[DFT-HSE06] Mg7ZnV8O16 in P-1: volumetric mass density = 4.85 g/cm3